Simulation summary

At the HSE06 level, tetragonal Al1 Na1 S4 Si1 [I-4] (fixed AgAlSiS₄ cell) (remark: doubtful) shows an electron band mass of 0.77 m₀.
According to PBEsol, rhombohedral Hf1 Mg1 O6 Y2 [R-3] has an electron band mass of 0.61 m₀.
At the optB88-vdW level, orthorhombic C₂HI₅ [Pnma] (under 1.5 GPa) shows an electron band mass of 0.55 m₀.
According to EV93, cubic Li1 Rh1 Tl1 V1 [F-43m] has an electron band mass of 0.69 m₀.